Simulation summary

SevenNet-l3i5 (machine-learned potential) gives Mn6ZnGeC2 in P4/mmm (remark: without LO-TO splitting) a highest phonon wavenumber at q = 0 (without LO–TO splitting) of 831 cm^-1.
PET-OMat-S (machine-learned potential) gives wurtzite CdTe in No. 186 (+3% biaxial (0001) strain at constant perpendicular cell length) a min. optical phonon freq. at Γ (imag. as negative) of 31.86 cm^-1.
GGA-PBEsol predicts that Mg₂HfSnO₆ in No. 123 has a formation energy of -2.1 eV atom⁻¹.
HSE gives ScAlN₂ in No. 12 (biaxially strained by +2% in the (001) plane) a calculated minimum direct band gap of 2.728 eV.
r²SCAN gives Fe3GaC in Pm-3m (spins alternating (111) planes) a V/N of 11 Å3/atom.
GGA-PBEsol gives Pb₂ZrTiO₆ in No. 38 (remark: doubtful) an electron effective mass of 0.46 m_0.
GGA-PBE gives HfCSi in No. 43 (external pressure of 1.5 GPa) a mean density of states in a window of roughly ±0.2 eV centred on E_F of 0.237 states/eV per atom.
rigid-ion Morse (force field) gives GeSi₂O₆ in No. 5 (biaxially strained by -2% in the (001) plane) a V/N of 13 Å3/atom.
GGA-PBEsol gives a free-standing 2D crystal of MoVS₃Te (both in-plane lattice constants changed by -2.4%) a calculated bandgap of 0.0 eV.
GGA-PBE gives HgZnSe₂ in No. 156 (remark: doubtful) a G_H of 17.23 GPa, an isotropic Young's modulus in the Voigt–Reuss–Hill (VRH) scheme of 46.09 GPa, an elastic tensor component C11 of 67.54 GPa, an elastic tensor component C12 of 37.70 GPa, an elastic tensor component C13 of 31.34 GPa and an elastic tensor component C33 of 91.20 GPa.
PET-OMat-S (machine-learned potential) predicts that TaSiC₂ in No. 186 has a G_H of 82.14 GPa, an isotropic Young's modulus in the Voigt–Reuss–Hill (VRH) scheme of 215.4 GPa, an elastic tensor component C11 of 342.9 GPa, an elastic tensor component C12 of 122.8 GPa, an elastic tensor component C13 of 90.45 GPa and an elastic tensor component C33 of 419.9 GPa.
r²SCAN predicts that CsFeBO₃ in No. 19 has a net magnetization of 0.0 μ_B/atom.